Computed values

When monoclinic In2K2Te3 [C2/m] is calculated with the Wannier-Mott model (on r2SCAN's masses and permittivity), the Wannier–Mott exciton Rydberg energy Ry* is 0.065 eV and the Wannier exciton Bohr radius aX is 18.5 Å.
When orthorhombic PtMg2O4 [Imma] is calculated with the Wannier-Mott model (on r2SCAN's masses and permittivity), the Wannier–Mott exciton Rydberg energy Ry* is 0.298 eV and the Wannier exciton Bohr radius aX is 5.7 Å.